{"compound": "surface reaction C₂H₄_ads → CH₂CH_ads + H_ads on single-crystal W(110)", "method": "rev-vdW-DF2", "breaking C-H bond distance at the TS [Å]": 1.65, "magnitude of the imaginary vibrational wavenumber at the saddle point, slab kept rigid [cm⁻¹]": 817, "Bader charge on the adsorbate in the transition state (net) [e]": -1.07, "zero-point energy correction to the forward activation energy [eV]": -0.13}
{"compound": "reaction Co(EtCp)* → Co(cyclo[C(CHCH3)CHCHCHCH])* + H* on Si-terminated CoSi2(111)", "method": "rev-vdW-DF2", "breaking C-H bond distance at the TS [Å]": 1.67, "magnitude of the imaginary vibrational wavenumber at the saddle point, slab kept rigid [cm⁻¹]": 936, "Bader charge on the adsorbate in the transition state (net) [e]": -0.11, "zero-point energy correction to the forward activation energy [eV]": -0.21}
{"compound": "the reaction CH3CH2CH2CH2* → CH3CH2CH2CH* + H* on Si-terminated NbSi2(10-12)", "method": "rev-vdW-DF2", "remark": "the barrier may be too low, as DFT didn't follow the whole path", "breaking C-H bond distance at the TS [Å]": 1.80, "magnitude of the imaginary vibrational wavenumber at the saddle point, slab kept rigid [cm⁻¹]": 575, "Bader charge on the adsorbate in the transition state (net) [e]": -1.17, "zero-point energy correction to the forward activation energy [eV]": -0.15}
{"compound": "the reaction Ni(acac)* → Ni(CH3C(O)CHC(CH2)O)* + H* on Si-terminated NiSi2(111)", "system": "acac: acetylacetonate", "method": "rev-vdW-DF2", "remark": "the barrier may be far too high, as the path may not begin at the reactant's lowest pose", "breaking C-H bond distance at the TS [Å]": 1.41, "magnitude of the imaginary vibrational wavenumber at the saddle point, slab kept rigid [cm⁻¹]": 889, "Bader charge on the adsorbate in the transition state (net) [e]": -1.54, "zero-point energy correction to the forward activation energy [eV]": -0.16}
{"compound": "reaction Ru(C2H5)Cp(CO)2* → Ru(C2H4)Cp(CO)2* + H* on Ru(10-15)", "method": "rev-vdW-DF2", "breaking C-H bond distance at the TS [Å]": 1.67, "magnitude of the imaginary vibrational wavenumber at the saddle point, slab kept rigid [cm⁻¹]": 892, "Bader charge on the adsorbate in the transition state (net) [e]": -1.12, "zero-point energy correction to the forward activation energy [eV]": -0.13}
{"compound": "elementary step CHOH* + * → COH* + H* on Mo₃Si(110) with Si termination", "method": "rev-vdW-DF2", "breaking C-H bond distance at the TS [Å]": 1.61, "magnitude of the imaginary vibrational wavenumber at the saddle point, slab kept rigid [cm⁻¹]": 644, "Bader charge on the adsorbate in the transition state (net) [e]": -1.11, "zero-point energy correction to the forward activation energy [eV]": -0.15}
{"compound": "elementary step CH₂CHC* + * → CHCHC* + H* on TaSi₂(10-12) with Si termination", "method": "rev-vdW-DF2", "breaking C-H bond distance at the TS [Å]": 1.58, "magnitude of the imaginary vibrational wavenumber at the saddle point, slab kept rigid [cm⁻¹]": 991, "Bader charge on the adsorbate in the transition state (net) [e]": -2.54, "zero-point energy correction to the forward activation energy [eV]": -0.12}
{"compound": "reaction Me-amd* → CH3NC(CH3)NCH2* + H* on Al-terminated θ-CuAl2(001)", "system": "Me-amd: N,N'-dimethylacetamidinate", "method": "rev-vdW-DF2", "breaking C-H bond distance at the TS [Å]": 1.75, "magnitude of the imaginary vibrational wavenumber at the saddle point, slab kept rigid [cm⁻¹]": 521, "Bader charge on the adsorbate in the transition state (net) [e]": -2.39, "zero-point energy correction to the forward activation energy [eV]": -0.22}
{"compound": "reaction of adsorbed cyclo[C(CHCH)CHCHCHCH] with adsorbed O to adsorbed cyclo[C(CHC)CHCHCHCH] and OH on Ir(111)", "method": "rev-vdW-DF2", "breaking C-H bond distance at the TS [Å]": 1.39, "H-O bond length in the transition state (forming bond) [Å]": 1.26, "magnitude of the imaginary vibrational wavenumber at the saddle point, slab kept rigid [cm⁻¹]": 1602, "Bader charge on the adsorbate in the transition state (net) [e]": -0.99, "zero-point energy correction to the forward activation energy [eV]": -0.16}
{"compound": "the reaction cyclo[CCCH2CH2CHCHCH2CH]* + O* → cyclo[CCCH2CHCHCHCH2CH]* + OH* on Rh(211)", "method": "rev-vdW-DF2", "breaking C-H bond distance at the TS [Å]": 1.38, "H-O bond length in the transition state (forming bond) [Å]": 1.20, "magnitude of the imaginary vibrational wavenumber at the saddle point, slab kept rigid [cm⁻¹]": 1307, "Bader charge on the adsorbate in the transition state (net) [e]": -0.94, "zero-point energy correction to the forward activation energy [eV]": -0.17}
{"compound": "loss of one H atom from adsorbed CH₃NH₂ to the Al/Ir-terminated IrAl(110) surface, leaving CH₂NH₂* and H*", "method": "rev-vdW-DF2", "breaking C-H bond distance at the TS [Å]": 1.44, "magnitude of the imaginary vibrational wavenumber at the saddle point, slab kept rigid [cm⁻¹]": 844, "Bader charge on the adsorbate in the transition state (net) [e]": -0.14, "zero-point energy correction to the forward activation energy [eV]": -0.16}
{"compound": "reaction of adsorbed cyclo[CCCCHCH(O)CH] with adsorbed O to adsorbed cyclo[CCCCCH(O)CH] and OH on Mo(110)", "method": "rev-vdW-DF2", "breaking C-H bond distance at the TS [Å]": 1.61, "H-O bond length in the transition state (forming bond) [Å]": 1.19, "magnitude of the imaginary vibrational wavenumber at the saddle point, slab kept rigid [cm⁻¹]": 1399, "Bader charge on the adsorbate in the transition state (net) [e]": -3.50, "zero-point energy correction to the forward activation energy [eV]": -0.16}
{"compound": "reaction cyclo[CH2CH2CH2CHCH]* → cyclo[CH2CH2CHCHCH]* + H* on Si-terminated C49-TiSi2(021) (axes a < c < b)", "method": "rev-vdW-DF2", "breaking C-H bond distance at the TS [Å]": 1.36, "magnitude of the imaginary vibrational wavenumber at the saddle point, slab kept rigid [cm⁻¹]": 761, "Bader charge on the adsorbate in the transition state (net) [e]": -0.52, "zero-point energy correction to the forward activation energy [eV]": -0.19}
{"compound": "reaction Pt(MeCp)* → Pt(cyclo[C(CH2)CHCHCHCH])* + H* on Si-terminated PtSi(011) (axes b < a < c)", "method": "rev-vdW-DF2", "breaking C-H bond distance at the TS [Å]": 1.49, "magnitude of the imaginary vibrational wavenumber at the saddle point, slab kept rigid [cm⁻¹]": 742, "Bader charge on the adsorbate in the transition state (net) [e]": -1.20, "zero-point energy correction to the forward activation energy [eV]": -0.15}
{"compound": "C–H bond cleavage in EtCpH* to give (EtCp)* and H* over Ni(111)", "system": "EtCpH: 1-ethylcyclopentadiene", "method": "rev-vdW-DF2", "breaking C-H bond distance at the TS [Å]": 1.42, "magnitude of the imaginary vibrational wavenumber at the saddle point, slab kept rigid [cm⁻¹]": 834, "Bader charge on the adsorbate in the transition state (net) [e]": -0.34, "zero-point energy correction to the forward activation energy [eV]": -0.13}
{"compound": "the reaction CHCHCHCHCH* → CHCHCHCHC* + H* on Co(0001)", "method": "rev-vdW-DF2", "breaking C-H bond distance at the TS [Å]": 1.63, "magnitude of the imaginary vibrational wavenumber at the saddle point, slab kept rigid [cm⁻¹]": 753, "Bader charge on the adsorbate in the transition state (net) [e]": -0.99, "zero-point energy correction to the forward activation energy [eV]": -0.08}
{"compound": "CH₃CHC(ads) → CH₂CHC(ads) + H(ads) on hexagonal MoSi₂(10-11) (Si termination)", "method": "rev-vdW-DF2", "remark": "the surface itself rearranges", "breaking C-H bond distance at the TS [Å]": 1.53, "magnitude of the imaginary vibrational wavenumber at the saddle point, slab kept rigid [cm⁻¹]": 910, "Bader charge on the adsorbate in the transition state (net) [e]": -1.83, "zero-point energy correction to the forward activation energy [eV]": -0.18}
{"compound": "the reaction CH2OH* → CHOH* + H* on Cu(111)", "method": "rev-vdW-DF2", "breaking C-H bond distance at the TS [Å]": 1.69, "magnitude of the imaginary vibrational wavenumber at the saddle point, slab kept rigid [cm⁻¹]": 828, "Bader charge on the adsorbate in the transition state (net) [e]": -0.29, "zero-point energy correction to the forward activation energy [eV]": -0.15}
{"compound": "elementary step N(CH₃)₂* + * → CH₃NCH₂* + H* on Al₃Ti(110) with Al termination", "method": "rev-vdW-DF2", "breaking C-H bond distance at the TS [Å]": 1.60, "magnitude of the imaginary vibrational wavenumber at the saddle point, slab kept rigid [cm⁻¹]": 998, "Bader charge on the adsorbate in the transition state (net) [e]": -1.79, "zero-point energy correction to the forward activation energy [eV]": -0.19}
{"compound": "the reaction Hf(Cp)* → Hf(cyclo[CCHCHCHCH])* + H* on Si-terminated HfSi(210) (axes b < c < a)", "method": "rev-vdW-DF2", "breaking C-H bond distance at the TS [Å]": 1.63, "magnitude of the imaginary vibrational wavenumber at the saddle point, slab kept rigid [cm⁻¹]": 780, "Bader charge on the adsorbate in the transition state (net) [e]": -0.01, "zero-point energy correction to the forward activation energy [eV]": -0.16}
{"compound": "the reaction cyclo[CH2CH2CHCHCH]* → CpH* + H* on Al-terminated RuAl(100)", "method": "rev-vdW-DF2", "breaking C-H bond distance at the TS [Å]": 1.52, "magnitude of the imaginary vibrational wavenumber at the saddle point, slab kept rigid [cm⁻¹]": 1258, "Bader charge on the adsorbate in the transition state (net) [e]": -1.32, "zero-point energy correction to the forward activation energy [eV]": -0.17}
{"compound": "loss of one H atom from adsorbed CH₃CH(CH₃)NCH₂ to the Al/Ni-terminated NiAl(110) surface, leaving CH₃CH(CH₃)NCH* and H*", "method": "rev-vdW-DF2", "breaking C-H bond distance at the TS [Å]": 1.61, "magnitude of the imaginary vibrational wavenumber at the saddle point, slab kept rigid [cm⁻¹]": 756, "Bader charge on the adsorbate in the transition state (net) [e]": -1.16, "zero-point energy correction to the forward activation energy [eV]": -0.14}
{"compound": "reaction of adsorbed cyclo[C(CH₂)CCHCHCH] with adsorbed O to adsorbed cyclo[C(CH)CCHCHCH] and OH on Pt(111)", "method": "rev-vdW-DF2", "breaking C-H bond distance at the TS [Å]": 1.35, "H-O bond length in the transition state (forming bond) [Å]": 1.28, "magnitude of the imaginary vibrational wavenumber at the saddle point, slab kept rigid [cm⁻¹]": 1410, "Bader charge on the adsorbate in the transition state (net) [e]": -0.62, "zero-point energy correction to the forward activation energy [eV]": -0.15}
{"compound": "loss of one H atom from adsorbed CHNC(CH₃)NC to the Co/Si-terminated CoSi(100) surface, leaving CNC(CH₃)NC* and H*", "method": "rev-vdW-DF2", "breaking C-H bond distance at the TS [Å]": 1.42, "magnitude of the imaginary vibrational wavenumber at the saddle point, slab kept rigid [cm⁻¹]": 337, "Bader charge on the adsorbate in the transition state (net) [e]": -0.99, "zero-point energy correction to the forward activation energy [eV]": -0.15}